Calculated properties

| Compound | Symmetry | Case | Theory | Theoretical smallest valence-to-conduction band gap at the same k-point [eV] |
|---|---|---|---|---|
| Na2Li2PbSb2 | - | (10-11)-oriented film, about 8 Å thick (on the ordered crystal's own axes), with Ag for the outermost Li | WC | 0.689 |
| InGa3AlP5 | Cm | (010) face, 5.9 Å film | HSE | 1.411 |
| Ba2SeTe | Pmmn | (100) surface, 11.9 Å film | HSEsol | 2.096 |
| TiSiO4 | P21/c | (001) surface, 9.5 Å film | HSE | 3.776 |